First-principles data

| Compound | Case | Theory | Remark | Gallium-69 contact hyperfine constant [MHz] | Axial hyperfine coupling constant b of ⁶⁹Ga (with A∥ = a + 2b) [MHz] |
|---|---|---|---|---|---|
| wurtzite GaN | pair made of Fe incorporated on the Ga sublattice and a missing Ga atom, charge -2, spin 3, about C1 symmetry, nucleus: Ga with 4 N at 1.92 to 1.96 Å, 5.54 Å from the atom with the most spin | PBEsol on HSE06 geometries | not a gapped ground state in this method; the isotropic part lacks core polarization | -13.0 | -0.20 |